First-principles data

CH3CH2CH2C(ads) → CH3CH2CHC(ads) + H(ads) on the Ir(111) surface by rev-vdW-DF2 (remark: this method missed its lab check) -> activation energy (E_a) relative to the adsorbed reactant state 0.72 eV
surface reaction SiIOC(CH3)(CHC(CH3)(O))(ads) → acac(ads) + SiI(ads) on NiSi2(111) with Si termination, acac: acetylacetonate by r2SCAN+rVV10//rev-vdW-DF2 (remark: the same calculation in rev-vdW-DF2 missed its lab check) -> activation energy (E_a) relative to the adsorbed reactant state 1.35 eV
reaction Mo(N(CH3)2)4* → Mo(CH3NCH2)(N(CH3)2)3* + H* on Mo(321) by r2SCAN+rVV10//rev-vdW-DF2 (remark: the same calculation in rev-vdW-DF2 missed its lab check; the barrier may be far too high, as the path may not begin at the reactant's lowest pose) -> activation energy (E_a) relative to the adsorbed reactant state 0.54 eV, TS energy vs. gas-phase reactant -4.27 eV
reaction Ru(Me-amd)2(CO)2* → Ru(CH3NC(CH3)NCH2)(Me-amd)(CO)2* + H* on Ru(0001) precovered with 5.0 O per nm², 1.59 nm² cell, Me-amd: N,N'-dimethylacetamidinate by RPBE//rev-vdW-DF2 (remark: the reactant is unbound in this method, so this means little) -> activation energy (E_a) relative to the adsorbed reactant state 0.74 eV
Ti(CH2)Cl3(ads) → TiCl3(ads) + CH2(ads) on C54-phase TiSi2(111) with Si termination by optB88-vdW//rev-vdW-DF2 (remark: the same calculation in rev-vdW-DF2 missed its lab check) -> activation energy (E_a) relative to the adsorbed reactant state 0.24 eV
reaction Co(CH3NC(CH2)NCH3)(Me-amd)* → Co(Me-amd)* + CH3NC(CH2)NCH3* on Si-terminated CoSi2(111), Me-amd: N,N'-dimethylacetamidinate by optB88-vdW//rev-vdW-DF2 (remark: the same calculation in rev-vdW-DF2 missed its lab check; the barrier may be too low, as DFT didn't follow the whole path) -> activation energy (E_a) relative to the adsorbed reactant state 1.05 eV
the reaction Al(CH3)I2* → Al(CH3)I* + I* on Al/Sc-terminated Al3Sc(111) by r2SCAN+rVV10//rev-vdW-DF2 (remark: the same calculation in rev-vdW-DF2 missed its lab check) -> activation energy (E_a) relative to the adsorbed reactant state 0.05 eV, TS energy vs. gas-phase reactant -2.21 eV
formation of MoO2Br2* and NH3* from MoO2(NH3)Br2* on the Mo/N-terminated (001) facet of β-phase Mo2N by RPBE//rev-vdW-DF2 -> activation energy (E_a) relative to the adsorbed reactant state 0.69 eV